First-principles data

compound	symmetry	functional	remark	maximum zone-center phonon frequency (no LO-TO splitting) [cm^-1]
trigonal lithium hexafluoroplumbate	No. 150	r2SCAN	without LO-TO splitting	539
orthorhombic MnPt7	No. 65	PET-OMat-S (machine-learned potential)	without LO-TO splitting	201
rhombohedral LiAg2InCl6	No. 146	PET-MAD-S 1.6 (machine-learned potential)	without LO-TO splitting	278
cubic CdAl7	No. 225	PBEsol	without LO-TO splitting	306
monoclinic Sr2Zr3O8	No. 12	r²SCAN+D3(BJ)-ATM	without LO-TO splitting	651
BaHfPd2Sb2	P-3m1	MACE-MPA-0 (machine-learned potential)	without LO-TO splitting	148
rhombohedral CaCdPH	No. 166	PBEsol	without LO-TO splitting	1182
orthorhombic Ti5Al3	No. 65	EAM (force field)	without LO-TO splitting	285